When F_Si (site 1 of 3) in orthorhombic BaSi₂ in Pnma, orthorhombic (6.25% F-doped) is calculated with r2SCAN, the average distance from the dopant site to its 3 nearest neighbors is 2.617 angstrom and the ΔV_atom/V_atom is -2.052 %.